Simulation summary

r²SCAN+D3(BJ) run on Hg2TeBr3 [P21/c], neutral Te-on-Hg antisite (4-fold site), 24-atom cell finished: average outward displacement of the defect's nearest neighbors = 0.046 Å, largest displacement of a host atom = 0.556 Å
MACE-MPA-0 (machine-learned potential) run on Co3ScTi2 [P4/mmm], neutral scandium vacancy (VSc), 24-atom supercell, referenced to the pure elements finished: defect formation enthalpy ΔHf = 2.60 eV
SOGGA run on Se2Ta2Te [Pm] (remark: doubtful: it includes the strain energy of another functional's geometry) finished: ΔEf = -0.63 eV per atom
DFT (r2SCAN) run on C6Hf5Ti [P-3m1], vanadium atom occupying a hafnium lattice site (site 3 of 3), 1 in every 20 substituted finished: density of states within about 0.4 eV of the Fermi energy = 0.155 states/eV per atom
DFT (PBEsol) run on Al4IrPt3Y2 [P-4m2], indium atom occupying an aluminum lattice site (InAl) (site 1 of 3), 1 in every 16 substituted finished: energy of substitution = 1.02 eV
r²SCAN+rVV10 run on ZnN2H4Te [P21], neutral H vacancy (site 3 of 4), 32-atom cell (remark: doubtful: differences from other cells or methods may come from unequal k-meshes, smearings or other settings) finished: largest on-site spin moment = 0.267 μ_B
r²SCAN+rVV10 run on Cl3HMn, copper atom occupying a manganese lattice site (CuMn) in a sheet, 1 in every 6 substituted (remark: not the ground state; doubtful: the cell isn't fully relaxed) finished: cell spin magnetic moment = 26 μ_B, largest on-site spin moment = 4.542 μ_B
hybrid DFT (HSE06) run on zinc metavanadate (ZnV2O6) [Amm2], (110) facet, slab thickness = 3.7 Å finished: ionization potential (IP) = 8.71 eV
DFT (PBEsol) run on BeCd2SeTe2 [I-4m2] finished: single-crystal elastic constant C13 = 42.23 GPa, single-crystal elastic constant C33 = 73.90 GPa, single-crystal elastic constant C44 = 26.16 GPa, Poisson's ratio (Hill) = 0.325, vL (polycrystal) = 3.688 km/s, polycrystalline transverse sound velocity = 1.877 km/s
DFT (r2SCAN) run on AsNb2Ti [I-4] finished: ΔEf = -0.59 eV per atom
DFT (LDA) run on SnV7 [I4/mmm] (remark: doubtful: it includes the strain energy of another functional's geometry) finished: ΔEf = 0.01 eV per atom
r²SCAN+D3(BJ) run on C3NbW2 [P-6m2] finished: density of states within about 0.4 eV of the Fermi energy = 0.361 states/eV per atom
hybrid DFT (HSE06) run on Al2As6Ga5InP2 [Fmm2] finished: computed electronic band gap = 1.64 eV
BEEF-vdW run on BaYZn2Ge2, (11-20) film, about 8 Å thick (on the ordered crystal's own axes), with Hg for the outermost Zn finished: WF = 3.97 eV
DFT (r2SCAN) run on AgNa2S6Tl3 [C2/m] finished: mean atomic volume = 21.7 Å³ per atom
DFT (r2SCAN) run on CoNiCu3 [R3m], (11-20) surface, 5.0 Å film finished: density of states within about 0.2 eV of the Fermi energy = 0.567 states/eV per atom, spin polarization P close to the Fermi level = -35.52 %, largest on-site spin moment = 2.106 μ_B
r²SCAN+D3(BJ) run on Sn2Ge2S3Se5 [P3m1] finished: lattice constant a = 3.650 Å, cell parameter along the c axis = 24.23 Å
DFT (PBEsol) run on Ta2NbAl2 [P4/mbm], (100) surface, 13.9 Å film finished: density of states within about 0.2 eV of the Fermi energy = 0.632 states/eV per atom
r²SCAN-L run on W2S3Te [C2/m] finished: mh* (harmonic average over directions) = 0.831 m₀
hybrid DFT (HSE06) run on AsAuCa [P-6m2], (11-20) facet, slab thickness = 10.8 Å finished: density of states within about 0.2 eV of the Fermi energy = 0.163 states/eV per atom
DFT (r2SCAN) run on AlCd6Ga7Pt2Sr4 [I-42m] finished: ΔEf = -0.43 eV per atom
WC run on AlBa2Ga3O8 [P3] finished: electron effective mass = 0.38 m₀
PET-OMat-S (machine-learned potential) run on Zr3Al2 [P42/mnm] finished: mean atomic volume = 20.5 Å³ per atom
DFT (r2SCAN) run on FeInTi2 [P4/mmm], (110) facet, slab thickness = 6.1 Å finished: average nearest-neighbor distance = 2.597 Å, geometric slab thickness excluding atomic radii = 4.562 Å, minimum nearest-neighbour distance = 2.384 Å